Calculated properties

## GeRu2O6 [P-31m]
PBEsol+DMFT results
maximum PM-phase persistent d-shell moment: 0.774 μ_B
max. d-shell μ_inst: 1.728 μ_B
quasiparticle mass renormalisation: 1.839

## Ti3VC2N2 [P4mm]
hybrid DFT (HSE06) results
density of states within about 0.2 eV of the Fermi energy: 0.271 states/eV per atom

## LaScSb [I4/mmm]
DFT-PBEsol results
remark: without LO-TO splitting
highest Γ-point phonon frequency: 226 cm⁻¹

## Nb2WMo [Fm-3m]
OFR2 results
cell volume per atom: 16.5 Å^3/atom

## Ag2Zn3Al3 [R32]
r2SCAN+SOC results
remark: doubtful
density of states within about 0.2 eV of the Fermi energy: 0.174 states/eV per atom

## HgZn2S2Se [Imm2]
DFT-PBEsol results
ΔEf: -0.57 eV/atom

## Ti2Pd2Cu2InAl [P-4m2]
PET-OMat-S (machine-learned potential) results
stiffness matrix element C44: 77.14 GPa
Poisson's ratio (Hill): 0.361
speed of sound (longitudinal, polycrystalline): 4.888 km s⁻¹
vt (polycrystal): 2.282 km s⁻¹
θD from the mean sound velocity: 308.2 K

## HgBe4S5 [I-4m2], uniaxial [110] strain of -2%
PET-OMAD-S+D3(BJ) (machine-learned potential) results
cell volume per atom: 15.4 Å^3/atom

## YNiAs [P6_3/mmc]
hybrid DFT (HSE06) results
density of states within about 0.2 eV of the Fermi energy: 0.277 states/eV per atom

## LuF3 [Pm-3m], relaxed from Pm-3m
HSEsol+SOC results
theoretical energy band gap: 8.73 eV

## In2AsN [P4/mmm], at 8 GPa
PET-OMat-S (machine-learned potential) results
min. optical phonon freq. at Γ (imag. as negative): -160.9 cm⁻¹

## RuTeF [P3m1]
LDA (VWN) results
net spin moment: 0.32 μ_B/atom

## MnCo3Ga4 [P4/mmm], uniaxial [001] strain of +1%
PET-OMat-S (machine-learned potential) results
remark: doubtful: it relaxed to a cell whose proportions differ from the given one's by over 8%
min. optical phonon freq. at Γ (imag. as negative): 78.72 cm⁻¹

## LaCoPt2Al2 [Cccm]
DFT-PBEsol results
mean separation ⟨d⟩ between cobalt and its 8 closest neighbors: 2.613 Å

## TaReMoP3 [Cm]
DFT-PBEsol results
cell volume per atom: 14.4 Å^3/atom

## Y2H2O2SeS [Pm], in the unit cell of In2H2O2SeS
hybrid DFT (HSE06) results
theoretical minimum direct band gap: 3.422 eV

## Nb4Rh4Sn3Sb [P-43m]
DFT-PBEsol results
min. optical phonon freq. at Γ (imag. as negative): 77.56 cm⁻¹

## TiAuIn2 [P4/mmm], -2.4% uniaxial strain along [001]
PET-OMat-S (machine-learned potential) results
cell volume per atom: 19.5 Å^3/atom

## Na2PtIBr5 [P1]
r2SCAN+D3(BJ) results
cell volume per atom: 28.9 Å^3/atom

## ZnMg3S3Se [R3m], under biaxial strain of +1% in the (11-20) plane
SevenNet-l3i5+D3(BJ) (machine-learned potential) results
strain energy: 1.328 meV per atom
average in-plane stress (σxx + σyy)/2 (tensile > 0): 0.954 GPa

## NbRh3Ge2 [P4/mmm]
DFT-PBEsol results
density of states within about 0.2 eV of the Fermi energy: 0.851 states/eV per atom
isotropic shear modulus μ (Hill approximation): 44.45 GPa
VRH Young's modulus: 125.0 GPa
stiffness matrix element C11: 261.4 GPa
stiffness matrix element C12: 174.9 GPa
stiffness matrix element C13: 219.8 GPa

## ScGa3Se4Te2 [C2]
BEEF-vdW results
ΔEf: -0.51 eV/atom

## Hf3S2SeTe3 [R3], under biaxial strain of -1% in the (0001) plane
HSE06+D3(BJ) results
cell volume per atom: 24.8 Å^3/atom

## gamma′-Ni3Al [Pm-3m], under biaxial strain of +1.6% in the (001) plane
EAM (force field) results
min. optical phonon freq. at Γ (imag. as negative): 209.6 cm⁻¹

## KRbCrH5 [Pmmm]
optPBE-vdW results
remark: not the ground state
ΔEf: -0.16 eV/atom

## RbLiMgSe2 [I-4m2]
hybrid DFT (HSE06) results
cell volume per atom: 26.4 Å^3/atom

## GePbSi2C3Sn [Cm]
PET-OMat-S (machine-learned potential) results
incompressibility: 109 GPa

## Mg2Sc2Ni [I4/mmm], +2% biaxial strain in the (001) plane
PBEsol+DMFT results
maximum PM-phase persistent d-shell moment: 0.069 μ_B
max. d-shell μ_inst: 1.012 μ_B
quasiparticle mass renormalisation: 1.083

## ScGaAlN3 [Imm2], at 5 GPa
DFT-PBEsol results
remark: without LO-TO splitting
highest Γ-point phonon frequency: 650 cm⁻¹

## Ba3NbSn2O9 [P-3m1]
SevenNet-0 (machine-learned potential) results
min. optical phonon freq. at Γ (imag. as negative): 76.38 cm⁻¹

## half-Heusler HfIrAs [F-43m]
AM05 results
cell volume per atom: 18.5 Å^3/atom

## MgZr2Au [P4mm], in the unit cell of MgZr2Rh
DFT (r2SCAN) results
density of states within about 0.2 eV of the Fermi energy: 0.477 states/eV per atom
Fermi velocity averaged over the Fermi surface: 4.290 10⁵ m/s
directionally averaged bare plasma frequency: 3.743 eV
ħω_p,ab: 3.887 eV
intraband plasma energy for polarisation parallel to the c axis: 3.438 eV
product of resistivity and electron mean free path, averaged over directions: 19.68 10⁻¹⁶ Ω m²